Computed values

We ran PBEsol on SrC2N2O2 in C2/c and found that its avg. 1NN shell distance (O site) is 1.223 Å.